DFT results

| Formula | Symmetry | Case | Functional | Remark | Result | measured |
|---|---|---|---|---|---|---|
| SrCaNI | P-3m1 | - | DFT (PBEsol) | - | VRH shear modulus G 31.16 GPa; E_VRH 77.69 GPa; elastic modulus C11 100.1 GPa; elastic modulus C12 34.63 GPa; elastic modulus C13 24.69 GPa | - |
| CoMn7 | Fm-3m | - | BLYP | doubtful: it includes the strain energy of another functional's geometry | heat of formation 0.12 eV per atom | - |
| MgSe | R3m | +1% uniaxial strain along [1-100] | HISS | - | calculated electronic band gap 4.06 eV | unstrained MgSe (zinc blende, F-43m): band gap 4.05 eV (300 K) |
| Cu2AlTlSe4 | #82 | - | DFT (PBEsol) | - | VRH shear modulus G 23.08 GPa; E_VRH 61.77 GPa; elastic modulus C11 82.80 GPa; elastic modulus C12 54.36 GPa; elastic modulus C13 54.14 GPa; elastic modulus C33 81.40 GPa | - |
| CoPt2 | Immm | - | r²SCAN-L | - | magnetization M 0.88 μB/atom | - |
| Lu | P63/mmc | - | HSE12 | - | wavenumber of the lowest-lying optical phonon at the Brillouin zone centre (negative if imaginary) 61.90 1/cm | - |
| CaNiPN | P4/nmm | - | HSE03 | - | wavenumber of the lowest-lying optical phonon at the Brillouin zone centre (negative if imaginary) 159.2 1/cm | - |
| CuAu-I-type PtMn | - | ε_biax = +2.25% in the (110) plane | r2SCAN meta-GGA | - | DOS near E_F (about ±0.4 eV) 0.354 states/eV per atom; highest phonon frequency at q = 0 for the cell used in the calculation 220.1 1/cm; largest atomic spin magnetic moment 4.139 Bohr magnetons; ΔE vs. the undeformed cell 11.21 meV per atom; mean in-plane stress σ_∥ (positive = tensile) 5.131 GPa | unstrained PtMn (P4/mmm): ordered moment 4.3 μB (for Mn, atomically ordered) |